[r²SCAN+rVV10] orthorhombic UMgBa₂Te₅ (space group #36): energy above the convex hull = 12 meV/atom, cohesive energy per atom = 4.26 eV per atom, ρ = 6.00 g/cm3, E_form (SOC) = -1.504 eV per atom
[DFT (r2SCAN)] monoclinic Ta₂BaN₄ (space group #9): cell volume per atom = 19.4 Å³ per atom
[r²SCAN shifted to the HSE06 gap] orthorhombic AgGd₂KS₄ (space group #63): n∞ = 2.37, optical dielectric constant = 5.62, optical constant n at 589 nm = 2.53, long-wavelength refractive-index anisotropy = 0.087, Δn at 589 nm = 0.111, direct-transition absorption onset at α = 1 × 10⁴ cm⁻¹ = 2.63 eV
[DFT (r2SCAN)] orthorhombic Ti₁₂Sb₃Te (space group #47): average atomic basin volume of titanium from Bader analysis = 14.1 Å3, average atomic basin volume of antimony from Bader analysis = 28.7 Å3, average atomic basin volume of tellurium from Bader analysis = 28.4 Å3